Computed values

Task: estimate the r²SCAN result for Na3TcO5 in P3_121.
Answer: valence-band separation E_v1 − E_v2 0.00 eV

Q: What does r²SCAN give for MgZnS2 in Pna21?
A: The valence-band separation E_v1 − E_v2 is 0.00 eV.

Q: What does r2SCAN+rVV10 give for C4H6O4 in P21/c?
A: The valence-band separation E_v1 − E_v2 is 0.00 eV.

Task: estimate the r2SCAN+rVV10 result for Cd2ZnAsI3 in Pm.
Answer: valence-band separation E_v1 − E_v2 0.31 eV

Q: What does r2SCAN+rVV10 give for Tb3AcS6 in P2_1/m?
A: The valence-band separation E_v1 − E_v2 is 0.32 eV.

Q: What does r²SCAN give for NaTlBaO3 in C2/c?
A: The valence-band separation E_v1 − E_v2 is 0.14 eV.

Q: What does r²SCAN give for Tl2CeF6 in Immm?
A: The valence-band separation E_v1 − E_v2 is 0.09 eV.

Q: What does r²SCAN give for La6WO12 in R-3?
A: The valence-band separation E_v1 − E_v2 is 0.00 eV.